Simulation summary

AgCu2Al [No. 123] | PET-OMAD-S (machine-learned potential) | Hill shear modulus 38.87 GPa | Young's modulus (Voigt–Reuss–Hill average) 105.7 GPa | elastic constant C11 156.5 GPa | elastic constant C12 96.27 GPa | elastic constant C13 121.3 GPa | elastic constant C33 142.9 GPa